With r2SCAN on HSE06 geometries, we obtain for Ir replacing In in bixbyite In2O3 (Ia-3) (charge +3, spin 3/2, on the In site with 6 O at a mean 2.18 Å, about S6 symmetry) an integrated spin density summed over all In sites of 0.05 electrons, an integrated spin density summed over all Ir sites of 1.49 electrons and an integrated spin density summed over all O sites of 1.46 electrons.